Computed values

Mn2TiS4(0 1 0) slab in #8, slab thickness = 8.0 Å | GAM | net magnetic moment μ: 1.03 μB per atom
K3ReH6(1 1 0) slab in #225, slab thickness = 9.0 Å | PBEsol+SOC (remark: doubtful) | net magnetic moment μ: 0.10 μB per atom
Hf2Mn3Fe in #194 | r²SCAN | net magnetic moment μ: 1.61 μB per atom
NiSbO2(0 1 0) slab in #20, slab thickness = 8.4 Å | HSE06 | net magnetic moment μ: 0.25 μB per atom